DFT results

With DD-PBE0 on HSE06 geometries, we obtain for the Nb–O complex (Nb_Zr–O_i) in monoclinic ZrO2 (charge 0, spin 1/2, about C1 symmetry, nucleus: Zr with 7 O at 2.06 to 2.30 Å, 3.13 Å from the atom with the most spin) (remark: this charge is never the stable one; the isotropic part is numerically unsure by about 3 MHz; the isotropic part lacks core polarization) an isotropic component of the ⁹¹Zr hyperfine tensor of 5.98 MHz.
With r2SCAN on HSE06 geometries, we obtain for a Cr dopant on a Hf site (Cr_Hf) in ordered Hf0.5Zr0.5O2 in Pc (polar orthorhombic phase, Hf and Zr in alternate (001) planes, charge -1, spin 3/2, about C1 symmetry, nucleus: Zr with 7 O at 2.04 to 2.27 Å, 3.36 Å from the atom with the most spin) (remark: hardly checked against measurements for such a metal; the isotropic part is numerically unsure by about 3 MHz; the isotropic part lacks core polarization; in a test radical the isotropic part was over 25% off the all-electron value) an isotropic component of the ⁹¹Zr hyperfine tensor of -2.39 MHz.